Computed values

compound & symmetry & case & theory & remark & result \\
\hline
Zr$_6$PtGe$_2$ & P31m, No. 157 & neutral vacancy on the Zr sublattice (VZr) (4-fold site), 27-atom supercell & r2SCAN meta-GGA & - & mean radial displacement of the defect's first coordination shell (positive outward) -0.101 Å; maximum host-atom displacement 0.300 Å \\
KLi2SbSe4 & I-42m & (100) surface, 3.5 Å film & DFT (PBEsol) & - & ionization potential (IP) 5.79 eV \\
Hf2NbWC4 & C2/m & (010) surface, 6.3 Å film & DFT (PBEsol) & - & work function Φ 3.85 eV \\
Hg$_2$Zn$_2$Se$_3$Te & P$\bar{4}$m2, No. 115 & Fe incorporated on the Zn sublattice (FeZn), on 1 of 8 sublattice sites & r2SCAN meta-GGA & - & a-axis length 4.238 Å; lattice constant c 12.16 Å; mean dopant–neighbour distance over the 4 closest atoms 2.485 Å; atomic volume change ΔΩ/Ω$_0$ 0.143 % \\
PtPd8Sn2 & Immm & - & HSE06 hybrid DFT & doubtful: it includes the strain energy of another functional's geometry & formation energy per atom -0.48 eV per atom \\
Cs$_2$Pt$_2$NiSe$_4$ & Fmmm, No. 69 & - & r2SCAN meta-GGA & - & hole conductivity effective mass (directional harmonic mean) 1.249 m₀ \\
PtTa2Te5Se & Cm & - & r²SCAN+rVV10 & - & mean atomic volume 26.8 Å^3/atom \\
Ga$_2$AlN$_3$(1 1 0) slab & C222$_1$, No. 20 & film 12.7 angstroms in thickness & DFT-LDA & - & ionization potential (IP) 6.03 eV \\